Simulation summary

[HSE06 (relaxed in HSE06)] N_O defect in amorphous InGaZnO₄, mean value over the sites (remark: a learned potential made the glass; not checked against measurements, and a related check on crystals missed; the RPA puts such levels lower in energy): transition level below conduction band (+1/-1) = 0.96 eV
[r²SCAN+rVV10] amorphous SiO2 with 4.1 OH per nm², (1,3-cyclohexadiene)(p-cymene)ruthenium adsorbed, 1.45 nm² cell (remark: one patch of a glass that a learned potential made; the slab has a lower form): change in the cell's dipole moment on adsorption (positive if its positive end points outward) = 0.20 e Å, zero-point correction to the adsorption energy = 0.06 eV, harmonic entropy of adsorption (250 °C, 1 bar) = -213 J/(mol K)
[HSE06-D3(BJ)//r²SCAN+rVV10] amorphous HfO₂ with 6.7×10¹⁴ OH/cm², reaction Hf(NMe2)4 → HfC8H24N4(H)* (in which the surface's O-H bond parts, with what it took from the surface in brackets; Hf(NMe2)4 = tetrakis(dimethylamido)hafnium) at a full inhibitor layer of pyrrole (bound by pyrrole + OH* → C4H4N* + H2O; 3.3 per nm²), 1.19 nm² of surface per supercell (remark: not checked against measurements; one patch of a glass that a learned potential made): reaction energy (from the separated reactants to the adsorbed products) = -1.73 eV